First-principles data

- amorphous Ga-Zn oxide (Ga:Zn = 2:1), O atom (neighbours Ga at 1.81 Å (which has 4 O), Ga at 1.86 Å (5 O), Zn at 2.00 Å (4 O)), defect-free, quenched sample 1, 1 eV broadening, energy scale calibrated to ZnO's measured peak: LAK with a full core hole on r2SCAN geometries (remark: such values missed their lab check; a learned potential made the glass) oxygen K-edge XAS onset (0.25 Mb cross-section threshold) 532.35 eV, centre of gravity of the oxygen K-edge X-ray absorption spectrum over 528–548 eV 539.01 eV, X-ray absorption peak energy Ep (O K edge, 1st of 3 peaks) 534.7 eV, hν at the 2nd of 3 O K-edge absorption maxima 540.3 eV, O K-edge photoabsorption peak location (no. 3 of 3) 543.4 eV
- clean rutile SnO2(110) surface, etch step NF3(g) → 2 F (each on 1 Sn) + NF (on 1 O) (NF3 breaking its N-F bond), 1.29 nm² surface cell: r2SCAN+rVV10 (remark: sensitive to the slab's thickness) ZPE(TS) − ZPE(adsorbed reactant) -0.01 eV, ΔE_ZPE of the transition state vs. separated reactants 0.01 eV, ΔE_ZPE of adsorption into the pre-reaction state 0.02 eV, ZPE correction to the reaction energy (separated reactants → product) 0.00 eV
- fluorinated wurtzite ZnO(10-10), with 11.9 F per nm², surface Zn atom (bonded to 2 O and 2 F, and to O of the adsorbate; 2.6 Å below the adsorbate-free surface's top heavy atom) beside reacted acetylacetone (enol) (split into C5H7O2 (on Zn) and H (on O)), coverage 0.75 per nm²: PBEsol ΔSCF on r2SCAN+rVV10 geometries (remark: its lab check passed, but had no case like this; the surface is metastable, as it has a lower form; other products may be lower) Zn 2p3/2 binding energy shift relative to the substrate peak 0.57 eV
- hydroxylated α-cristobalite SiO2(101) (single silanols, 4.9 OH/nm²), band of the symmetric Mo-O stretch of OH bonded to Mo (mixed with the motion of the slab's own bonds; one mode per cell) at the reacting site after the step O-MoCl3(OH)* + H2O → O-MoCl2(OH)2* + HCl (earlier: MoCl5 binds at O-H and loses Cl as HCl, then H2O replaces the grafted group's Cl with OH, releasing HCl), cell area 1.6 nm²: r2SCAN+rVV10 (remark: such values missed their lab check in r2SCAN+rVV10; the product may have lower forms; less sure, as it couples to atoms that were held) vibrational frequency in the harmonic approximation 729 cm^-1, harmonic wavenumber ν̃ of the deuterated analogue (D instead of H) 713 cm^-1